Simulation summary

Calculations on NdZr$_3$F$_{15}$ [R3m] (U: 5, valence: 3) with r²SCAN+U, with Nd³⁺ and U = 5 eV yield an E$_g$ (r2SCAN+U, 4f electrons included) of 6.48 eV.